Simulation summary

PBEsol run on clean Mo(110), band of the bend of CH bonded to two C and Mo (mixed with the bend of CH bonded to two C and two Mo; C-C stretch of CH bonded to two C and Mo; the 4th highest in wavenumber of 6 such; one mode per cell) at the reacting site after the step aniline → NHPh* + H* (aniline dissociates at a bond to H), simulation cell of 1.1 nm² (remark: such values missed their lab check in r2SCAN+rVV10; the product may have lower forms) finished: harmonic frequency = 907 cm^-1
HSE06 run on monoclinic ZrO2 (P21/c), Ge on Zr's site next to N on O's site, charge 0, spin 1/2, on the O site with 3 Zr at a mean 2.09 Å, about C1 symmetry, nucleus: O with 1 Ge at 1.86 Å and 2 Zr at 2.07 to 2.18 Å, 2.73 Å from the atom with the most spin (remark: this charge is never the stable one) finished: isotropic ¹⁷O hyperfine constant A_iso = -5.75 MHz, A_dip(¹⁷O) (A∥ = A_iso + 2A_dip) = -3.05 MHz, ¹⁷O nuclear quadrupole coupling e²Qq/h = -4.03 MHz, asymmetry parameter η = 0.28, atomic spin population (Voronoi partitioning) = 0.016 electrons, atomic s spin population ρs (PAW sphere) = 0.001 electrons
r2SCAN run on m-HfO2, Al_Hf-Cu_i complex, charge +2, atom: O with 1 Cu at 1.81 Å, 1 Al at 2.19 Å and 2 Hf at 2.26 to 2.28 Å, 1.8 Å from the defect finished: net Bader charge on O in the ground state = -1.19 e, change in O Bader charge relative to the perfect crystal = 0.11 e
r2SCAN+rVV10 run on Hf0.75Zr0.25O2 in the tetragonal P42/nmc phase with 6.25% titanium substitution on the cation sublattice, zero pressure, one Hf23Zr7Ti2O64 SQS finished: volume/cation = 33.13 Å^3
PW6B95-D3(BJ)//ωB97X-D3(BJ) run on homogeneous gas reaction in which MoH2Cl3 and AlH3 swap ligands to yield MoH3Cl2 and AlH2Cl (remark: not checked against measurements) finished: 298 K reaction enthalpy = -58.8 kJ mol⁻¹
r2SCAN ΔSCF on r2SCAN+rVV10 geometries run on α-cristobalite SiO2(101) surface with 4.9 single silanol groups per nm², Sb atom (in C2H6O2Sb; bonded to 2 O, and to O of the surface) of the adsorbed product of the step O-Sb(OEt)2* + H2O → O-Sb(OH)(OEt)* + EtOH (earlier: Sb(OEt)3 binds at O-H and loses OEt as EtOH), adsorbed at an areal density of 0.61/nm² (remark: its lab check passed, but had no case like this; its calibration, in a metal, may not carry over; the product may have lower forms; less sure, as electrons probably drifted into a level that the hole pulls down) finished: BE(Sb 3d5/2) relative to E_vac of the surface prior to adsorption (single-line experimental calibration) = 536.81 eV
r2SCAN molecular dynamics run on surface formed when 12.5 Br atoms per nm² are added to clean Ge(100) with p(2×2) dimer buckling, recoil ejection of GeBr2 from the surface, COM kick to GeBr2 along the outward normal, E_recoil = 3.29 eV, 2 Ge-Ge bonds to slab, group's Ge at depth 1.57 Å from topmost atom, A_cell = 1.28 nm², T = 0 K, one run finished: largest force drawing GeBr2 back toward the surface = 1.88 eV/Å, increase in GeBr2 height at maximum force F_max = 0.780 angstrom, ejection angle from the surface normal as the GeBr2 clears the surface = 32 deg, lateral kinetic energy of GeBr2 as it clears the surface = 0.11 eV, rovibrational kinetic energy of GeBr2 as it clears the surface = 0.07 eV, kinetic energy of the substrate when the GeBr2 group clears the surface = 0.48 eV
harmonic transition-state theory on rev-vdW-DF2 run on O2* dissociation to 2 O* on acac/Rh(211) at 1.7 acac/nm², 1.78 nm² cell, acac: acetylacetonate (remark: this method missed its lab check on clean surfaces' barriers; any barrier to entering the layer is left out) finished: log₁₀ of the reaction probability per gas-surface collision at 300 °C, without blocking by the layer = 0.0